Calculated properties

We ran HSE06@PBE on a freestanding sheet of ordered Bi₂S₁.₅Se₁.₅ and found that its calculated E_g^dir is 1.969 eV.
We ran GLLB-SC on rhombohedral Bi₂Te₂Se in R-3m and found that its calculated E_g^dir is 0.316 eV. Experiment gives it a band gap of 0.3 eV.
When orthorhombic AlGaB₂N₄ in Amm2 (under uniaxial strain of +2% in the [001] direction, other dimensions fixed) is calculated with HSE06@PBE, the calculated E_g^dir is 4.624 eV.
When a freestanding sheet of Mo₃Se₂S₄ is calculated with DFT (r2SCAN), the calculated E_g^dir is 1.673 eV.
When orthorhombic Ba₂SrTi₃O₉ in Amm2 is calculated with DFT (r2SCAN), the calculated E_g^dir is 2.880 eV.
We ran PBE0@PBE on a sheet of InGaSSe (-1% biaxial strain in its plane) and found that its calculated E_g^dir is 3.459 eV.
We ran DFT (r2SCAN) on monoclinic GeBiSbSe₄ in Cm and found that its calculated E_g^dir is 0.352 eV.
We ran SCAN on cubic AlSb in F-43m and found that its calculated E_g^dir is 1.830 eV. As measured, it has a smallest direct gap of 2.22 eV (zincblende, 298 K, electroreflectance).